First-principles data

DFT-r2SCAN gives monoclinic Ba$_8$Zn$_7$TcC$_8$O$_{24}$F$_{16}$ (Pm) (remark: the magnetic order is undecided) a magnetic moment per atom of 0.0 μB per atom.

DFT-r2SCAN predicts that orthorhombic GaBa$_4$SbO$_8$ (Cmmm) has a heat of formation of -2.6 eV/atom.

DFT-r2SCAN predicts that the (001) face of tetragonal Hf$_2$Ba$_3$O$_7$ (I4/mmm) has an adsorption energy E$_{ads}$ of NH$_3$ on a surface metal or metalloid cation of -0.60 eV.

DFT-r2SCAN predicts that orthorhombic SnAu$_2$K (Pnma) has a shear modulus G of 14 GPa and a tensile modulus of 38 GPa.

DFT-HSE06 predicts that trigonal Ge$_3$SiO$_8$ (P3$_2$21) has a magnetic moment per atom of 0.0 μB per atom.

r2SCAN+rVV10 gives the (2-11) surface of Sb(N3)3 (P-1) an E$_{surf}$ of 0.2 J/m^2.

DFT-r2SCAN predicts that tetragonal Ga$_7$Mn$_9$ (P4mm) has a density ρ of 7.22 g/cm³, a decomposition energy (negative if stable) of 16 meV per atom, an E$_{coh}$ of 3.26 eV/atom and a density of states at the Fermi energy of 0.42 per eV per atom.

r2SCAN+rVV10 predicts that tetragonal BiIn$_2$As (P-4m2) has a magnetic moment per atom of 0.0 μB per atom.